Calculated properties

the aqueous cleavage of the Sn-O bond of Sn(CH3)(OH)2-OSn(OH)2CH3 (a cluster model of a tin-oxo resist) by H2SO4, 3 further explicit waters, etchant at 1 mol/L, its parts already together, a path on which the metal first binds the new group by ωB97M-V/SMD//B3LYP-D4 (remark: this method missed its lab check; includes the metal's uptake of water; the metal may hold too few waters; forms with a further bridge, which can be much lower, were left out) => ΔG(separated reactants → reactant complex) at 25 °C -67.1 kJ/mol, relative Gibbs energy of TS1 (Sn-O formation, 25 °C, separated reactants taken as zero) -53.1 kJ/mol
gaseous Ru(chd), name: (1,3-cyclohexadiene)ruthenium by G0W0@ωB97X-D3(BJ)//ωB97X-D3(BJ) (remark: not checked against measurements) => ionisation energy of occupied level 7, counted from the highest, degenerate levels grouped 12.3 eV, ionisation energy of occupied level 8, counted from the highest, degenerate levels grouped 13.4 eV, ionisation energy of occupied level 9, counted from the highest, degenerate levels grouped 14.0 eV, ionisation energy of occupied level 10, counted from the highest, degenerate levels grouped 15.0 eV, ionisation energy of occupied level 11, counted from the highest, degenerate levels grouped 16.0 eV, ionisation energy of occupied level 12, counted from the highest, degenerate levels grouped 16.6 eV
HfZrO4 in Pc, F on O's site next to Y on Hf's site, polar orthorhombic phase, Hf and Zr in alternate (001) planes, charge +1, spin 1/2, on the O site with 2 Hf and 1 Zr at a mean 2.11 Å, about C1 symmetry, nucleus: Y with 1 F at 2.20 Å and 6 O at 2.20 to 2.35 Å, part of the defect, 2.35 Å from the atom with the most spin by PBEsol on HSE06 geometries (remark: a lower, rearranged state exists) => N↑ − N↓ in the atom's Voronoi cell -0.001 electrons
amorphous indium gallium zinc oxide with an atomic ratio of In:Ga:Zn = 2:1:2, O atom (bonded to 2 Ga and 2 Zn; 2.88 Å from the defect) at an O vacancy holding one H (charge +1; as H on metal; the missing O was bonded to 1 In, 1 Ga and 1 Zn; nearest metals Ga at 1.9 Å, Zn at 2.2 Å, Zn at 2.7 Å, In at 3.0 Å and Ga at 3.7 Å) by LAK on r2SCAN geometries (remark: such values missed their lab check; a learned potential made the glass) => oxygen-17 quadrupolar coupling C_Q -3.32 MHz
gallium zinc oxide (amorphous, 1 Ga per 5 Zn), Ga atom (with a share of the trapped electrons; neighbours O at 1.83, 1.85 and 1.99 Å; nearest metal Ga at 2.42 Å; 1.27 Å from the defect) at an O vacancy (charge 0; the missing O was bonded to 2 Ga and 1 Zn; nearest metals Ga at 1.3 Å, Ga at 1.5 Å, Zn at 2.6 Å, Zn at 3.1 Å and Zn at 3.1 Å) by DFT (r2SCAN) (remark: not checked against measurements; a learned potential made the glass; with the core hole its sign may differ) => Ga 1s binding energy shift in the initial-state approximation, relative to the Ga mean in the pristine film -0.12 eV, ΔE_B(Ga 1s, initial state) with respect to the same site in the defect-free cell -0.07 eV
slab of Ge(111) whose top-layer atoms are each capped with one H, etch step (*Ge)SiCl3 → *GeCl + SiCl2(g) (SiCl2 leaving), cell area 1.25 nm² by HSE06-D3(BJ)//r2SCAN+rVV10 (remark: its k-points omit Γ, so the gap may be too wide; the saddle covers only part of the step) => computed thin-slab bandgap (transition state, surface states included) 1.63 eV
wurtzite ZnO in P63mc, Al on Zn's site next to Cu on Zn's site, charge +1, Cs symmetry, local vibrational mode: the 2nd highest of 7 by DFT (r2SCAN) => fractional contribution of the defect's aluminum atom to the kinetic energy of the mode 0.39, KE(O)/KE(mode) for O at 1.79 Å from defect Al (higher ratio of 2 such atoms) 0.28, kinetic energy distribution (KED) fraction for the more weakly contributing of 2 O atoms located 1.79 Å from the defect Al 0.26, polar angle θ of the displacement relative to c (defect Al) 90 deg
near-interface Ga dangling bond backed by three As, Al2O3 on In0.5Ga0.5As(110), 1.2 Å into the In0.5Ga0.5As from interface 1, the upper (110) face of In0.5Ga0.5As against Al2O3, total charge 0, reaction: Ga• + H2O → Ga-OH + H by r2SCAN+rVV10 (remark: one path at one site in one model; the released atom ends up bonded, not free; a carrier stays in the bands, so the reacting atoms have another charge; not checked against measurements) => energy barrier from the initial state to the transition state 0.29 eV, E_a,rev 1.06 eV, reaction energy -0.77 eV
baddeleyite (zirconium oxide), Y-H pair (Y(Zr)–H(i)), charge +1, spin 1/2, about C1 symmetry, nucleus: Zr with 7 O at 2.06 to 2.31 Å, 2.13 Å from the atom with the most spin by r2SCAN on HSE06 geometries (remark: a lower, rearranged state exists; the isotropic part is numerically unsure by about 3 MHz; the isotropic part lacks core polarization; in a test radical the isotropic part was over 25% off the all-electron value) => ⁹¹Zr Fermi contact term A_iso 7.24 MHz
indium gallium oxide (amorphous, 1 In per 5 Ga), O atom (bonded to 1 In and 2 Ga at 1.80 to 2.18 Å) (the 3rd highest in coupling of 3 such), pristine structure from quench run 4 by LAK on r2SCAN geometries (remark: such values missed their lab check; a learned potential made the glass) => oxygen-17 quadrupolar coupling C_Q 4.40 MHz
clean anatase-TiO2(101) slab, Cl atom (bonded to Mo; one of 2 alike) of intact adsorbed MoOCl4, adsorbate coverage of 0.86 per nm² by r2SCAN ΔSCF on r2SCAN+rVV10 geometries (remark: not checked against measurements; partly dissociated, with a bond stretched by over 18%; at best metastable, as a reacted form is lower) => initial-state component of the Cl 2p3/2 binding energy shift with respect to Cl bound to Mo in gaseous MoOCl4 -0.49 eV
a single Au adatom on Cu(110) under 3% of biaxial compression by transition-state theory on PBEsol with r2SCAN+rVV10's prefactor (remark: not checked against measurements) => adatom hop rate per path along the easy diffusion direction at 25 °C 120000 s⁻¹, adatom hop rate per path along the easy diffusion direction at 100 °C 3.2e+06 s⁻¹, adatom hop rate per path along the easy diffusion direction at 250 °C 1.4e+08 s⁻¹, adatom hop rate per path along the easy diffusion direction at 400 °C 1.1e+09 s⁻¹
OOH on CO-precovered Ru(0001) (9.8 CO/nm²), supercell area of 1.02 nm² by r2SCAN+rVV10//rev-vdW-DF2 (remark: the same calculation in rev-vdW-DF2 missed its lab check on clean surfaces; an adsorbed state may be short-lived) => energy of formation from H2O(g) and H2(g) 2.62 eV
α-cristobalite SiO2(101) with 4.9 single silanols per nm², C atom (in C3H9ClSbSeSi; bonded to 3 H and Si; one of 3 alike) of the adsorbed product of the step O-SbCl2* + Se(SiMe3)2 → O-SbCl(Se(SiMe3))* + SiMe3Cl (earlier: SbCl3 binds at O-H and loses Cl as HCl), coverage 0.61 per nm² by r2SCAN ΔSCF on r2SCAN+rVV10 geometries (remark: not checked against measurements; the product may have lower forms; less sure, as electrons probably drifted into a level that the hole pulls down) => core-level C 1s binding-energy shift (relative to C bonded to 3 H and Si in gaseous Se(SiMe3)2) -0.30 eV, final-state (screening) part of the C 1s shift (relative to C bonded to 3 H and Si in gaseous Se(SiMe3)2) -0.53 eV
β-Si3N4 (0001) with surface densities of 6.0 nm⁻² for NH2 and 6.0 nm⁻² for NH, N atom (in Cl3H3N2W; bonded to H, N and W) of the adsorbed product of the step N-WCl4* + N2H4 → N-WCl3(NHNH2)* + HCl (earlier: WCl5 binds at N-H and loses Cl as HCl), adsorbate coverage of 0.67 per nm² by HSE06 ΔSCF on r2SCAN+rVV10 geometries (remark: its lab check passed, but had no case like this; the product may have lower forms) => BE(N 1s) relative to E_vac of the surface prior to adsorption (single-line experimental calibration) 402.34 eV, XPS chemical shift of N 1s from the substrate component 1.90 eV
2H-aluminum nitride, Hf-Si pair (HfAl–SiAl), charge -1, spin 1/2, about Cs symmetry, nucleus: Al with 4 N at 1.86 to 1.89 Å, 3.36 Å from the atom with the most spin, mean of 2 alike by PBEsol on HSE06 geometries (remark: the isotropic part lacks core polarization) => a_iso(²⁷Al) 26.8 MHz, ²⁷Al dipolar hyperfine coupling b (A_∥ = a_iso + 2b) 1.36 MHz
tetragonal polymorph of ZrO2 (P42/nmc) with 6.25% of its cation sites taken by Sr and 12.5% by Nb, zero stress, one Zr26Nb4Sr2O64 special quasirandom structure (SQS) by hybrid DFT (HSE06) (remark: the same calculation in r2SCAN+rVV10 missed its lab check; the tetragonal cell is distorted, and is tetragonal only on average; linear only in small fields) => tr(ε^S)/3 (static, relative) 35.8, lowest principal low-frequency permittivity at constant strain, electronic plus ionic 19.6, intermediate principal static dielectric constant at constant strain 36.4, largest principal static relative permittivity ε^S 51.4
the third transition state in the aqueous cleavage of the Si-N bond of SiF3-NHSi(OH)3 (a cluster model of silicon nitride) by water (helped by H3PO4), 3 further explicit waters, etchant at 1 mol/L, associative path; at this point: Si-O forms by B3LYP-D4/C-PCM => internuclear distance of the scissile Si–N bond to the leaving group 1.921 Å, magnitude of the imaginary frequency ν‡ 77 cm-1, length of the partially formed Si-O bond 3.035 Å, ∠(incoming group···central atom–leaving group) 69 deg
amorphous In-Ga oxide (In:Ga = 1:1), In atom (neighbours O at 2.04, 2.07 and 2.20 Å; nearest metal Ga at 3.03 Å; 1.58 Å from the defect) with the most spin in its sphere at an O vacancy with one H 3.2 Å away (charge 0; as H on metal; the missing O was bonded to 1 In and 2 Ga; the metals nearest to the vacant site are In at 1.6 Å, Ga at 2.0 Å, Ga at 2.7 Å, Ga at 3.5 Å and In at 3.7 Å) by LAK on r2SCAN geometries (remark: a learned potential made the glass; this form is never the stable one in HSE06) => s-orbital spin population in the atom's PAW sphere 0.166 electrons, p-projected spin density integrated over the atomic PAW sphere 0.121 electrons, atomic d spin population ρ_d within the PAW radius -0.009 electrons
oxygen vacancy near the a-HfO2/a-Al2O3 interface, 0.1 Å deep in the a-Al2O3 layer measured from interface 1, bonded to 1 Al and 2 Hf by hybrid DFT (HSE06) (remark: one site in one model; this method missed its lab check) => Hubbard U of the defect level, U_eff, with q = -1 as the middle charge state 0.65 eV
the aqueous cleavage of the Ge-Ge bond of Ge(GeH3)(OH)2-GeH3 (a cluster model of germanium) by OH⁻, no further explicit waters, etchant at 1 mol/L, associative path by PBE0-D3(BJ)/SMD//B3LYP-D4 (remark: this method missed its lab check; with so few waters the separated reactants lie too high, so the etchant seems too reactive) => ΔG of the product complex vs. separated reactants (25 °C) -22.9 kJ/mol
thermal atomic layer deposition of Ni on Ni(111) from Ni(CH2CHCH2)2 and O3, with Ni(CH2CHCH2)2 dosed first, doses: 10 Pa for 2 s then 100 Pa for 10 s, with 5 s purges by a mean-field microkinetic model on optB88-vdW//rev-vdW-DF2 (worse than guessing on published processes) (remark: this model missed its lab check; the growth of metal is probably false, as such processes give oxides; the model has no sink for the precursor's carbon, so any that stays limits growth; saturation is unsure, as dense layers rebuild the surface; unlimited, CVD-like growth from an endless supply of gas, with solid C favoured) => net growth per cycle (GPC) of Ni at 300 °C 19 atoms/nm², net growth per cycle (GPC) of Ni at 400 °C 80 atoms/nm²
reaction of SiF3CH3 with HF to form SiF4 and CH4 in the gas phase by transition-state theory with Eckart tunneling on ωB97M-V//ωB97X-D3(BJ) (remark: this method missed its lab check on rates) => log10 of the high-pressure-limit rate constant (cm³ molecule⁻¹ s⁻¹) at 100 °C -33.7, log10 of the high-pressure-limit rate constant (cm³ molecule⁻¹ s⁻¹) at 200 °C -29.5, log10 of the high-pressure-limit rate constant (cm³ molecule⁻¹ s⁻¹) at 300 °C -26.7, log10 of the high-pressure-limit rate constant (cm³ molecule⁻¹ s⁻¹) at 400 °C -24.7
α-Al2O3 in R-3c, Ga on Al's site next to a vacancy of Al, charge -2, spin 1/2, about C1 symmetry, nucleus: Al with 6 O at 1.83 to 2.00 Å, 2.0 Å from the atom with the most spin by DD-PBE0 on HSE06 geometries (remark: the isotropic part lacks core polarization) => a_iso(²⁷Al) -11.6 MHz, ²⁷Al dipolar hyperfine coupling b (A_∥ = a_iso + 2b) 1.04 MHz
diamond cubic silicon, Pt-Sn pair (PtSi–SnSi), charge +1, spin 1/2, about Cs symmetry, nucleus: Si with 1 Pt at 2.34 Å and 3 Si at 2.34 to 2.39 Å, 4.04 Å from the atom with the most spin, mean of 2 alike by hybrid DFT (HSE06) (remark: the isotropic part lacks core polarization) => isotropic part of the ²⁹Si hyperfine tensor -14.0 MHz, anisotropic HF interaction constant b for ²⁹Si (defined by A∥ = a + 2b) -7.31 MHz
polar orthorhombic HfO2 (space group 29) with cation-site Ho at 6.25% and compensating O vacancies on 1.56% of the O sublattice, σ = 0, one Hf30Ho2O63 SQS supercell, coherent polarization reversal with polar/spacer layer exchange by r2SCAN+rVV10 (remark: not checked against measurements) => E_reversed − E_initial (dopants fixed in place) 16.0 meV per formula unit, spontaneous polarization P_s (half the switched charge along c) 49.6 μC/cm²
NaCl-type MgO supercell (16 f.u.) with 1 Ga and 1 Li substituting for Mg, lowest-energy config. found, stress = 0, SG I4/mmm, pseudocubic a ≤ b ≤ c by PBEsol on r2SCAN+rVV10 geometries (remark: not checked against measurements) => average Born effective charge of Mg along the a axis 1.97 e, mean Born effective charge Z*_bb of Mg 1.97 e, mean Z*_cc(Mg) 1.96 e, average Born effective charge of Li along the a axis 1.08 e, mean Born effective charge Z*_bb of Li 1.08 e, mean Z*_cc(Li) 1.20 e
reaction SiH2I2* → SiH2I* + I* on Ru/Si-terminated CsCl-type RuSi(110) precovered with 14.4 Si per nm², supercell area of 0.97 nm² by rev-vdW-DF2 (remark: this method missed its lab check on clean surfaces' barriers; it binds differently on the clean surface; the clean surface's value is doubtful) => coverage-induced shift of the transition-state energy from its clean-surface value, both relative to the gas phase 1.83 eV
non-crystalline Al2O3 layer over a non-crystalline InGaZnO4 underlayer, O atom (bonded to 1 Ga at 1.99 Å, 2 Zn at 2.03 to 2.04 Å and 1 Sn at 2.17 Å; bonded to the added Sn; 2.4 Å into the amorphous InGaZnO4 from the interface) at Sn on Ga's site with added H (charge +2; 2.0 Å into the amorphous InGaZnO4 from the interface) in a stack by PBEsol ΔSCF on HSE06 geometries (remark: atoms' shifts narrowly missed their lab check; one small model of the interface; includes a wider rearrangement of the stack) => E_B(O 1s, with defect) − E_B(O 1s, same atom without defect) 0.67 eV, initial-state contribution to the O 1s core-level shift relative to the same atom without the defect 0.75 eV, final-state relaxation contribution to the O 1s BE shift vs. the same atom with no defect -0.08 eV
antipolar o-HfO2 (Pbca) with 6.25% Lu cation substitution compensated by 1.56% vacancies on the O sublattice, Hf30Lu2O63 SQS supercell, one configuration, matched to the polar phase's (111) plane at -2% biaxial strain, own lowest-energy orientation by DFT (PBEsol) (remark: not checked against measurements) => shortest cell edge in the pseudocubic setting 4.966 Å, intermediate pseudo-cubic cell parameter 5.038 Å, largest pseudocubic lattice parameter 5.188 Å
InGaZnO4 in a low-density amorphous state at 4.75 g/cm³, O atom (neighbours Zn at 1.89 Å (which has 3 O), Zn at 1.96 Å (4 O), Zn at 2.00 Å (4 O), Zn at 2.04 Å (4 O); 2.74 Å from the defect) at an O vacancy (charge +2; the missing O was bonded to 1 In and 3 Zn; nearest metals Zn at 2.0 Å, Zn at 2.5 Å, In at 2.5 Å, Zn at 2.9 Å and Zn at 3.2 Å) by HSE06 on r2SCAN geometries (remark: such values missed their lab check; a learned potential made the glass) => oxygen-17 quadrupolar coupling C_Q 2.39 MHz, asymmetry parameter η of the electric field gradient tensor 0.45
beta-gallia, Ca-Zr pair (CaGa–ZrGa), charge +1, spin 1/2, on the Ga site with 6 O at a mean 2.00 Å and the Ga site with 6 O at a mean 2.00 Å, about C1 symmetry, nucleus: Ga with 4 O at 1.80 to 1.91 Å, 1.91 Å from the atom with the most spin by DD-PBE0 on HSE06 geometries (remark: the isotropic part lacks core polarization) => Fermi contact term for ⁶⁹Ga -72.6 MHz, dipolar hyperfine coupling T(⁶⁹Ga) (A∥ = A_iso + 2T) 1.89 MHz